Computed values

formula & symmetry & system & functional & volume [Å³ per atom] \\
\hline
monoclinic Si$_4$C & Cm & +1% biaxial strain in the (0001) plane & PBEsol & 15.9 \\
orthorhombic WPbO$_5$ & Pmm2 & at 8 GPa & SevenNet-l3i5 (machine-learned potential) & 14.4 \\